When palladium at the Σ3 (111)[1-10] symmetric tilt grain boundary in fcc copper (most energetically favourable site, 1 impurity atom per 0.66 nm²) is calculated with r2SCAN meta-GGA, the minimum Pd-Cu distance from the solute is 2.57 Å, the Bader charge on the Pd solute atom is -0.41 e and the Voronoi polyhedral volume of the Pd solute atom is 12.0 Å^3.